DD-PBE0 run on one added water molecule (whole or as two hydroxyls) in amorphous InGaZnO4 of low density (5.53 g/cm³), at a site beside a void where it rests at charge 0 as two hydroxyls, with O bonded to In at 2.14 Å, In at 2.21 Å, In at 2.26 Å, and O bonded to In at 2.14 Å, In at 2.20 Å (remark: a learned potential made the glass; not checked against measurements, and a related check on crystals missed; one site in one model; includes a lasting rearrangement of the glass) finished: energy change on splitting the molecule into two hydroxyl groups = -0.58 eV
ωB97X-D3(BJ) run on gas-phase protolysis Pt(MeCp)(CH3)3 + HI → Pt(MeCp)(CH3)2I + CH4 finished: length of the newly formed Pt–I bond in the first product = 2.59 Å, first-product Mayer bond order for the newly created Pt–I bond = 0.82, q_Hirshfeld(Pt) in product 1 = 0.45 e, r_H–C (new bond in product 2) = 1.10 Å, Mayer bond index for the H-C bond formed in the second product = 1.00
transition-state theory on r²SCAN+rVV10 run on bare noncrystalline HfO2, MoCl5 adsorbed on a full inhibitor layer of aniline (bound by aniline → C6H6N* + H*; 1.7 per nm²), 10 Pa gas pressure, 1.19 nm² cell (remark: not checked against measurements; one patch of a glass that a learned potential made; with estimated vibrations) finished: lg θ_eq for molecular adsorption at 400 °C, with no reactions considered = 0.0
optB88-vdW//r²SCAN+rVV10 run on amorphous WO3 with an OH density of 4.1 nm⁻², as a model of native W oxide, reaction O-H* + HfCl4 → O-HfCl3* + HCl at a full inhibitor layer of acetic acid (bound by AcOH + OH* → C2H3O2* + H2O; 3.4 per nm²), less one molecule per cell,, in-plane cell area 1.46 nm² (remark: not checked against measurements; one patch of a glass that a learned potential made; other bonds change too) finished: overall reaction energy, separated reactants to separated products = -0.34 eV
PBE0-D3(BJ)/SMD//B3LYP-D4 run on the aqueous oxidation of the Si-C bond of Si(OH)3-CH3 (a cluster model of a low-k organosilicate) by HO2⁻, 3 further explicit waters, etchant at 1 mol/L, multistep oxidation (remark: this method missed its lab check; the change with temperature is unreliable) finished: per-bond log10 TST rate (rate in s⁻¹) for 1 M etchant at T = 80 °C = -4.2
r²SCAN+rVV10 run on normal-density amorphous SiO2 generated by bond switching, one NH3 molecule, most favorable site in one cell, center to nearest glass atom 2.36 Å before insertion, shortest contact after insertion 2.00 Å for N–Si (remark: not checked against measurements; the glass is a bond-switching model) finished: E(host + dissolved gas) − E(host) − E(free gas) = -0.82 eV, ZPE term in the dissolution energy = 0.16 eV
r²SCAN+rVV10 run on (0001)-oriented α-Al2O3 with its surface hydroxylated to 15.3 bridging OH per nm², Zr atom (bonded to 4 F, and to 3 O of the surface) of intact adsorbed ZrF4, adsorbate coverage of 0.73 per nm² finished: shortest Zr–F bond length = 1.92 Å, largest bonded Zr–F distance = 2.00 Å, shortest Zr–O_surf bond distance = 2.38 Å, maximum Zr–O bond distance to the substrate = 2.42 Å, height z (z = 0 at the top heavy atom of the adsorbate-free surface) = 1.9 Å
ωB97M-V without VV10//ωB97X-D3(BJ) run on gaseous InEt(hmds), name: (bis(trimethylsilyl)amido)(ethyl)indium (remark: not checked against measurements) finished: mean static electronic polarisability = 29.7 Å3